Task: estimate the HSE06 result for Ru on the Al site in corundum (Al2O3) (charge +2, spin 3/2, about C3 symmetry, nucleus: Al with 6 O at 1.80 to 2.06 Å, 2.88 Å from the atom with the most spin, mean of 3 alike).
Answer: quadrupole coupling constant C_Q(²⁷Al) -3.51 MHz, asymmetry parameter η 0.12, atomic spin population (Voronoi partitioning) 0.003 electrons, PAW-sphere s spin population of the atom 0.001 electrons and local p-channel spin population (PAW-sphere projection) 0.001 electrons

Task: estimate the PBEsol on HSE06 geometries result for Os on the Al site in wurtzite AlN [P6_3mc, No. 186] (charge -2, spin 3/2, about C3v symmetry, nucleus: Al with 4 N at 1.83 to 1.92 Å, 3.09 Å from the atom with the most spin, mean of 6 alike).
Answer: quadrupole coupling constant C_Q(²⁷Al) -6.32 MHz and atomic spin population (Voronoi partitioning) 0.036 electrons